When a free-standing (100) film of 7 cation layers cut from antipolar orthorhombic (Pbca) HfO2 (indexed on a 10.0 × 5.2 × 5.0 Å cell, bare) is calculated with HSE06 on r2SCAN+rVV10 geometries (remark: not checked against measurements), the size of the vacuum-level shift from one face to the other is 0.18 eV.